Formula & Symmetry & Case & Theory & Remark & Result \\
\hline
cubic Mo & Im$\bar{3}$m, #229 & (100) cleavage with W replacing Mo atoms at the fracture plane, 1 W per 4 primitive in-plane unit cells (planar density 2.52 × 10¹⁴ cm⁻²), electrically neutral cell, fracture plane between layers initially 1.58 Å apart & DFT (r2SCAN) & not checked against measurements; r2SCAN probably overstates the clean faces' magnetism & change in unrelaxed cleavage energy per W atom with respect to the pristine crystal 0.54 eV; maximum traction under rigid separation 44.3 GPa; change in peak cohesive stress (σ$_{max}$ − σ$_{max}$,pure)/σ$_{max}$,pure 3.3 % \\
reaction Ru(CH2CHCHCH2)(PhEt)* → Ru(CH2CHCHCH2)* + PhEt* on Ru(0001) precovered with 0.6 PhEt per nm² & - & 1.59 nm² cell, PhEt: ethylbenzene & harmonic transition-state theory on r2SCAN+rVV10//rev-vdW-DF2 & the same calculation in rev-vdW-DF2 missed its lab check on clean surfaces' barriers; a bond is so stretched that an adsorbate may be little more than its pieces; may be too fast, as any rise to the separated fragments isn't counted & base-10 logarithm of the forward reaction rate constant in s⁻¹ at 200 °C 13.0; base-10 logarithm of the forward reaction rate constant in s⁻¹ at 300 °C 13.1; base-10 logarithm of the forward reaction rate constant in s⁻¹ at 400 °C 13.1 \\
CH$_3$CH(CH$_3$)OH* → CH$_3$CH(CH$_3$)O* + H* on Ir(111) with 2.5 nm⁻² of preadsorbed N,N'-dimethylacetamidinate & - & 1.61 nm² cell, Me-amd: N,N'-dimethylacetamidinate & r2SCAN+rVV10//rev-vdW-DF2 & the same calculation in rev-vdW-DF2 missed its lab check on clean surfaces' barriers; any barrier to entering the layer is left out & TS energy vs. gas-phase reactant -0.22 eV \\
wurtzite ZnO & P6$_3$mc, #186 & tellurium dopant on an oxygen site ($\mathrm{Te_{O}}$), spin-polarized, total moment 0 μB at charge state +4 and 1 μB at charge state +3, not the lowest-energy structure but a metastable one at charge state +3 & HISS & the same atoms are lower as another defect; a lower electronic state was found; one charge is never the lowest (negative U); an unsure charge correction; such values missed their lab check & vertical PL energy, conduction band electron captured by the defect at q = +4 1.08 eV; E$_{abs}$ for hole photoemission to the valence band from q = +4 (vertical) 2.38 eV \\
amorphous In-Ga-Zn oxide (In:Ga:Zn = 10:1:1) & - & O atom (bonded to 3 In; to 3 In and 1 Zn without the defect; 2.15 Å from the defect) at an O vacancy with one H 3.6 Å away (charge -1; as H on metal; the missing O was bonded to 3 In and 1 Zn; the metals nearest to the vacant site are In at 1.7 Å, In at 2.0 Å, In at 2.3 Å, In at 3.5 Å and In at 3.9 Å) & HSE06 on r2SCAN geometries & such values missed their lab check; a learned potential made the glass; it may ionize in a larger cell; metals trap two of the electrons, and in HSE06 such forms are almost never as stable as charge +1 & ¹⁷O quadrupolar coupling constant C_Q 4.95 MHz \\
diamond cubic Si & Fd$\bar{3}$m, #227 & zinc–lithium complex ($\mathrm{Zn_{Si}}$–$\mathrm{Li_{i}}$), charge 0, spin 1/2, about C1 symmetry, nucleus: Si with 4 Si at 2.35 to 2.36 Å, 3.81 Å from the atom with the most spin & hybrid DFT (HSE06) & probably depends on the cell's size; the isotropic part lacks core polarization & ²⁹Si isotropic hyperfine coupling constant -6.70 MHz; anisotropic part b of the silicon-29 hyperfine interaction (where A∥ = a + 2b) -3.52 MHz \\
amorphous In-Ga-Zn oxide (In:Ga:Zn = 3:2:1) & - & 12 Zn atoms, defect-free, quenched sample 6 & LAK on r2SCAN geometries & such values missed their lab check; a learned potential made the glass & overall mean magnitude of the ⁶⁷Zn NMR quadrupolar coupling C_Q 21.1 MHz; mean abs(C_Q) of ⁶⁷Zn (7 sites, Zn–O CN = 4) 20.3 MHz; mean abs(C_Q) of ⁶⁷Zn (5 sites, Zn–O CN = 5) 22.3 MHz \\
pristine (0001) facet of β-phase Si$_3$N$_4$ & - & C atom (bonded to 3 H and Si; one of 3 alike) of intact adsorbed SiHMe3, coverage 0.67 × 10¹⁴ cm⁻² & r2SCAN ΔSCF on r2SCAN+rVV10 geometries & its lab check passed, but had no case like this; the surface is metastable, as it has a lower form; at best metastable, as a reacted form is lower & C 1s BE (vs. E$_{vac}$ of the adsorbate-free surface, one-point calibration to experiment) 290.10 eV \\